hydroxylated anatase TiO2(001), with 4.7 terminal OH per nm², C atom (bonded to H, C and N; 1.2 Å above the adsorbate-free surface's top heavy atom) of intact adsorbed imidazole, coverage 0.78 per nm² by r2SCAN on r2SCAN+rVV10 geometries (remark: the real surface's full reconstruction is left out) => Bader effective charge of carbon in the ground state 0.44 e, Bader atomic charge q(C) in the core-hole final state, hole charge counted -0.78 e, increase in the adsorbate's Bader electron population with the core hole (an overestimate of the charge transfer) 0.13